| Compound | Symmetry | Method | Computed minimum direct band gap [eV] |
|---|---|---|---|
| GaAlN2 | Cm | DFT (r2SCAN) | 3.275 |